First-principles data

* PdPtS4 (P2/m): r2SCAN+rVV10 (remark: doubtful: it includes the strain energy of another functional's geometry) E_mix (ref. PdS₂ and PtS₂, both P-3m1) 1.318 meV/atom
* Pd₃PtS₈ (P-3m1, No. 164): SCAN+rVV10 E_mix (ref. PdS₂ and PtS₂, both P-3m1) 0.152 meV/atom
* PdPt3S8 (P-3m1): HSE06+D3(BJ) (remark: doubtful: it includes the strain energy of another functional's geometry) E_mix (ref. PdS₂ and PtS₂, both P-3m1) 2.772 meV/atom